Simulation summary

When B at the Ga position next to a Ga vacancy defect in gallium nitride (charge -2, spin 1/2, about C1 symmetry, nucleus: Ga with 4 N at 1.93 to 1.99 Å, 1.99 Å from the atom with the most spin) is calculated with DD-PBE0 on HSE06 geometries (remark: the isotropic part lacks core polarization), the isotropic ⁶⁹Ga hyperfine coupling a is -95.6 MHz and the axial ⁶⁹Ga hyperfine coupling b (A∥ = a + 2b) is -1.56 MHz. We ran PBEsol on HSE06 geometries on As at the O position in β-gallium(III) oxide in C2/m (charge +2, spin 1/2, on the O site with 3 Ga at a mean 1.91 Å, about C1 symmetry, nucleus: Ga with 4 O at 1.82 to 1.89 Å, 3.06 Å from the atom with the most spin) (remark: this charge is never the stable one; the isotropic part lacks core polarization) and found that its isotropic ⁶⁹Ga hyperfine coupling a is -16.3 MHz and its axial ⁶⁹Ga hyperfine coupling b (A∥ = a + 2b) is 0.72 MHz. When Sn at the In position next to a Ga vacancy defect in IGZO in P2/m (Ga and Zn ordered in rows, charge -1, spin 1/2, on the In site with 6 O at a mean 2.19 Å, about C1 symmetry, nucleus: Ga with 5 O at 1.81 to 2.14 Å, 2.14 Å from the atom with the most spin) is calculated with DD-PBE0 on HSE06 geometries (remark: the isotropic part lacks core polarization), the isotropic ⁶⁹Ga hyperfine coupling a is -52.9 MHz and the axial ⁶⁹Ga hyperfine coupling b (A∥ = a + 2b) is -0.80 MHz. We ran PBEsol on HSE06 geometries on a N interstitial in gallium arsenide (charge 0, spin 1/2, about C2v symmetry, nucleus: Ga with 1 N at 1.92 Å and 3 As at 2.42 to 2.56 Å, 3.01 Å from the atom with the most spin, mean of 2 alike) (remark: the isotropic part lacks core polarization) and found that its isotropic ⁶⁹Ga hyperfine coupling a is 158 MHz and its axial ⁶⁹Ga hyperfine coupling b (A∥ = a + 2b) is 5.05 MHz.